| formula | space group | case | method | remark | result |
|---|---|---|---|---|---|
| h-BN | No. 194 | Cu interstitial (Cu_i) | DD-RSH-CAM | a lower state may be missing; this method missed its lab check | highest stable charge 2 e; lowest stable charge -1 e |
| gaseous PFBr2 | - | name: dibromofluorophosphine | binary-encounter-Bethe (BEB) theory on G0W0 levels//ωB97X-D3(BJ) | not checked against measurements | total electron-impact ionization cross section at 100 eV 11.8 Å²; total electron-impact ionization cross section at 200 eV 9.16 Å²; total electron-impact ionization cross section at 500 eV 5.29 Å²; total electron-impact ionization cross section at 1000 eV 3.19 Å² |
| amorphous In-Ga-Zn-O (In:Ga:Zn = 4:2:3) | - | In atom (neighbours O at 2.07, 2.16, 2.19, 2.25 and 2.32 Å; nearest metal Ga at 2.97 Å; 2.25 Å from the defect) at an O vacancy holding one H (charge 0; as H on metal; the missing O was bonded to 2 In and 2 Zn; nearest metals In at 1.9 Å, Zn at 2.2 Å, In at 2.3 Å, Zn at 2.3 Å and In at 3.3 Å) | r2SCAN meta-GGA | a learned potential made the glass; this form is never the stable one in HSE06 | net s spin on the atom (in its PAW sphere) 0.034 electrons; net p spin on the atom (in its PAW sphere) 0.032 electrons; net d spin on the atom (in its PAW sphere) 0.007 electrons |
| amorphous In-Ga-Zn-O (In:Ga:Zn = 1:3:6) | - | O atom (bonded to 4 Zn; 3.04 Å from the defect) at an O vacancy (charge 0; the missing O was bonded to 2 Ga and 2 Zn; nearest metals Ga at 1.5 Å, Zn at 1.6 Å, Zn at 2.3 Å, Ga at 2.7 Å and Ga at 3.5 Å) | HSE06 on r2SCAN geometries | such values missed their lab check; a learned potential made the glass | quadrupole coupling C_Q of ¹⁷O 1.43 MHz |
| monoclinic HfO2 | No. 14 | defect pair of F substituting for O and Ba substituting for Hf (FO–BaHf), O site in a shell of 3 Hf, mean radius 2.08 Å, charge states -2 and -3 with net moments of 1 μB and 0 μB respectively | HISS | it has rearranged away from the named sites; one charge is never the lowest (negative U) | mass-weighted displacement ΔQ between the charge states (-2/-3) 2.43 amu^½ Å; largest displacement of an atom between the charge states (-2/-3) 0.13 Å |
| tetragonal SrTiO3 | No. 140 | defect pair of a H interstitial and Mg substituting for Ti (H_i–Mg_Ti), charge 0, spin 1/2, about C1 symmetry, nucleus: Mg with 6 O at 1.96 to 2.09 Å and 1 H at 2.00 Å, part of the defect, 2.05 Å from the atom with the most spin | HSE06 hybrid DFT | this charge is never the stable one; some of the distortion may be the host's own | quadrupole coupling eQVzz/h of ²⁵Mg -1.80 MHz; field-gradient asymmetry η 0.83; net spin on the atom (in its Voronoi cell) -0.004 electrons; net s spin on the atom (in its PAW sphere) -0.001 electrons; net p spin on the atom (in its PAW sphere) -0.001 electrons; net d spin on the atom (in its PAW sphere) -0.001 electrons |
| w-AlN | - | defect pair of a H interstitial and Ti substituting for Al (H_i–Ti_Al), μ_tot(q = 0) = 0 μB, μ_tot(q = -1) = 1 μB | DD-r2SCAN | such barriers missed their lab check, and real ones can be far lower | classical capture barrier from the configuration-coordinate curves (electron capture at charge 0) 0.56 eV; Marcus capture barrier (electron capture at charge 0) 0.53 eV |
| aqueous Si(OH)3-Ge(GeH3)3 + F⁻ reaction (Si–Ge cleavage, SiGe cluster model) | - | 3 additional explicit water molecules, 1 M etchant, associative mechanism | LC-ωPBE-D3(BJ)/SMD//B3LYP-D4 | this method missed its lab check; ωB97M-V's barriers for Ge and SiGe are far above those from measured etch rates | Gibbs energy barrier at 25 °C (largest rise from the reactants or any minimum reached first) 47.2 kJ/mol; log10 of the Eyring rate per bond in s⁻¹ (25 °C, 1 mol/L of etchant) 4.5 |
| 2H-MoS2 | No. 194 | defect pair of O substituting for S and Cl substituting for S (OS–ClS), 2H polytype, at the measured lattice, charge 0, Cs symmetry, atom: the defect's O, with 3 Mo as neighbours | r2SCAN meta-GGA | - | on-site force constant (stiffest axis, with all other atoms held) 14.3 eV/Å²; on-site force constant (middle axis, with all other atoms held) 13.4 eV/Å²; on-site force constant (softest axis, with all other atoms held) 13.3 eV/Å² |
| Os | No. 194 | freestanding 1.08 nm (0001) film, 5 atomic layers thick, top surface covered by an ordered hydrogen overlayer at 7.7 atoms nm⁻², T = 300 K, current ∥ [11-20] | r2SCAN meta-GGA | not checked against measurements | ballistic conductance per width (Fermi level shifted by -0.2 eV) 16.2 G₀/nm; ballistic conductance per width (Fermi level shifted by -0.1 eV) 18.0 G₀/nm; ballistic conductance per width (Fermi level shifted by +0.1 eV) 18.1 G₀/nm; ballistic conductance per width (Fermi level shifted by +0.2 eV) 18.3 G₀/nm |
| glassy MgSiO3 | - | one Kr atom | r2SCAN on r2SCAN+rVV10 geometries | not checked against measurements; a learned potential made the glass; in some cells a lower path may be missing, or counted from a lower form of the glass, or one of the path's saddles is unconfirmed, so the barrier may be too low | barrier to permeation (highest point of the easiest path through the glass, relative to the free gas, median over 5 cells) 4.51 eV; barrier to diffusion (highest point of the easiest path through the glass, relative to the lowest site, median over 5 cells) 3.77 eV |
| the gas-phase dissociative ionization e⁻ + Si(OMe)3(Me-amd) → Si(OMe)2(Me-amd) + OCH3⁺ (rearranged) + 2 e⁻ | - | Me-amd: N,N'-dimethylacetamidinato | B2GP-PLYP-D3(BJ)//ωB97X-D3(BJ) | not checked against measurements | thermochemical threshold energy at 0 K 11.93 eV |
| wurtzite BeO | P63mc | vacancy of O next to interstitial H, charge -1, Cs symmetry | HSE06 at r2SCAN's lattice | - | mean distance from H to 2 Be neighbours (for the defect's H) 1.369 Å |
| non-crystalline Ga2O3 | - | Ga atom (bonded to 5 O at 1.89 to 2.16 Å), quenched sample no. 5, free of defects | LAK on r2SCAN geometries | such values missed their lab check; a learned potential made the glass | quadrupole coupling C_Q of ⁷¹Ga 8.3 MHz |
| In-Ga-O in the amorphous phase (In:Ga at. ratio 1:1) | - | O atom (bonded to 1 In and 2 Ga; 2.77 Å from the defect) at an O vacancy with one H 3.7 Å away (charge -1; as H on metal; the missing O was bonded to 1 In and 2 Ga; the metals nearest to the vacant site are In at 1.5 Å, In at 2.0 Å, In at 2.4 Å, In at 3.3 Å and Ga at 3.3 Å) | LAK on r2SCAN geometries | such values missed their lab check; a learned potential made the glass; it may ionize in a larger cell; metals trap two of the electrons, and in HSE06 such forms are almost never as stable as charge +1 | quadrupole coupling C_Q of ¹⁷O 3.41 MHz |
| amorphous Al2O3 | - | one triplet O2 molecule, at one cell's bottleneck, centred 1.27 Å from the nearest atom of the undisturbed glass, closest contact O to O 2.14 Å | PBE0-D3(BJ) on r2SCAN+rVV10 geometries | not checked against measurements; a learned potential made the glass; bonds of the glass change; the search can miss sites where the gas takes an electron or reacts; for the intact gas, which may also react with the glass; the gas only turns or shifts at the saddle; the gas is partly an ion, which semilocal DFT favours; the barrier is only a lower bound for its path; a lower path may be missing | barrier to permeation (highest point of the easiest path through the glass, relative to the free gas) 5.05 eV; barrier to diffusion (highest point of the easiest path through the glass, relative to the lowest site) 4.37 eV |